Calculated properties

[HSE06 on r2SCAN geometries] cubic silicon (Fd-3m), Ga interstitial at the 90° Shockley partial dislocation, Burgers vector 1/6⟨112⟩, line along ⟨110⟩, glide plane (111), core structure: glide set, with the single-period reconstruction, one defect per 15.4 Å of line (remark: not checked against measurements): equilibrium charge state q at the dislocation core for EF = E_VBM + Eg/2 = 0.00 e, ground-state charge of the defect in bulk material away from the dislocation, EF at the middle of the band gap = 1 e, (+1/0) transition level above the bulk valence band maximum for the defect at the dislocation core = 0.53 eV, (0/-1) transition level above the bulk valence band maximum for the defect at the dislocation core = 0.74 eV